Calculated properties

second transition state in the aqueous cleavage of the B-O bond of B(OH)2-OSi(OH)3 (a cluster model of borosilicate glass) by H3PO4, 3 further explicit waters, etchant at 1 mol/L, associative path; at this point: B-O breaks and H transfer by B3LYP-D4/C-PCM → boron–oxygen separation along the bond to the leaving group 1.576 Å, magnitude of the unstable-mode frequency 852 cm^-1
gas-phase reaction ZrCl2(OiPr)2 → ZrCl(OiPr)2 + Cl by CCSD(T)//PBE0-D3(BJ) (remark: not checked against measurements) → bond dissociation enthalpy at 298 K 492.1 kJ/mol
bare (110)-oriented tungsten surface, surface W atom (bonded to 10 W, and to O of the adsorbate; level with the adsorbate-free surface's top heavy atom; one of 6 alike) beside reacted RuO4 (split into Ru (on W) and 4 × O (on W)), areal coverage of 0.88 per square nanometer by PBEsol ΔSCF on r²SCAN+rVV10 geometries (remark: its lab check passed, but had no case like this; other products may be lower) → W 4f7/2 core-level binding energy relative to E_F (calibrated against one experimental peak) 31.26 eV, ΔE_B(W 4f7/2) relative to the substrate line -0.13 eV
interstitial H in amorphous In-Ga-Zn oxide (In:Ga:Zn = 2:1:2), 161-atom sample no. 7 by HSE06 + transition-state theory with r²SCAN prefactors (remark: a learned potential made the glass; the activation energy is too high, to judge by measurements) → E_a(D) of the defect (q = +1, 100–400 °C) 1.39 eV, common logarithm of the pre-exponential diffusion constant D₀ in cm² s⁻¹, charge state +1, 100 to 400 °C -0.7
gas-phase reaction Al(N(CH3)2)2(EtCp) → AlH(N(CH3)2)(EtCp) + CH3NCH2 by ωB97M(2)//PBE0-D3(BJ) (remark: not checked against measurements) → molar enthalpy of reaction at 298 K 148.0 kJ/mol
isolated Ru adatom at the B step of Ru(0001) (triangular microfacet) whose edge row has Ag in every third site by transition-state theory on RPBE with PBEsol's prefactor (remark: the same calculation in r2SCAN+rVV10 missed its lab check on barriers; the adatom is metastable, as it's lower once it enters or rearranges the surface; functionals disagree on its spin; the added element's arrangement is assumed) → terrace diffusion hop rate per path at 25 °C 0.20 s⁻¹, terrace diffusion hop rate per path at 100 °C 89 s⁻¹, terrace diffusion hop rate per path at 250 °C 96000 s⁻¹, terrace diffusion hop rate per path at 400 °C 4.6e+06 s⁻¹
an isolated pair of neutral He and Te atoms, lowest electronic state found, head-on collision, by centre-of-mass energy by scalar-relativistic ωB97M-V (remark: not checked against measurements) → closest-approach distance at 1 eV 2.057 Å, closest-approach distance at 3 eV 1.489 Å, closest-approach distance at 10 eV 1.178 Å, closest-approach distance at 30 eV 0.938 Å, closest-approach distance at 100 eV 0.685 Å, closest-approach distance at 300 eV 0.4653 Å
the gas-phase reaction SeCl(SH) → SeCl + SH by a collision-limit estimate on ωB97M-V//PBE0-D3(BJ) (remark: not checked against measurements) → common logarithm of an upper bound on the high-pressure-limit rate constant in s⁻¹ at 200 °C -9.1, common logarithm of an upper bound on the high-pressure-limit rate constant in s⁻¹ at 300 °C -4.6, common logarithm of an upper bound on the high-pressure-limit rate constant in s⁻¹ at 400 °C -1.5
3C-silicon carbide, O_C defect, 3C polytype, charge +1, spin 1/2, about Td symmetry, nucleus: Si with 3 C at 1.84 Å and 1 O at 2.02 Å, with the most spin, mean of 4 alike by r²SCAN on HSE06 geometries (remark: the cell is far too small for this state; the isotropic part lacks core polarization) → isotropic hyperfine constant a(²⁹Si) -15.3 MHz, axial component b of the ²⁹Si hyperfine tensor (A∥ = a + 2b) -5.29 MHz
wurtzite AlN co-doped with Mg (16.7% of cation sites) and Si (16.7% of cation sites), single-domain (0001) epitaxial film, +1% biaxial strain, alloy modeled by one Al32Mg8Si8N48 SQS by r2SCAN (remark: not checked against measurements) → stress-form piezoelectric constant (e33) 1.59 C m⁻², stress-form piezoelectric constant (e31) -0.50 C m⁻², stress-form piezoelectric constant (e15) -0.22 C m⁻², e31,eff of a substrate-clamped thin film -1.00 C m⁻²
tetragonal (P42/nmc) ZrO2 with Ce on 6.25% of the cation sites, with the dopants filling adjacent cation planes in turn, normal to the polar phase's c axis, stress-free, Zr30Ce2O64 cell by r²SCAN+rVV10 → shortest pseudocubic lattice parameter 5.104 Å, intermediate axis length of the pseudocubic unit cell 5.105 Å, pseudocubic long-axis length 5.217 Å
defect complex V_O + 2 F near the heterointerface of an amorphous Al2O3 film on amorphous InGaZnO4, depth in a-Al2O3 = 0.4 Å, relative to interface 2 by HSE06 (remark: one site in one model; includes a wider rearrangement of the stack; an unsure charge correction; a lower structure may be missing; not checked against measurements) → passivation reaction energy referenced to F2 molecules, with the Fermi level at mid-gap of amorphous InGaZnO4 (negative = exothermic) -5.05 eV, ΔE_rxn for passivation from 2 HF releasing H2 (exothermic negative), at mid-gap E_F of amorphous InGaZnO4 0.76 eV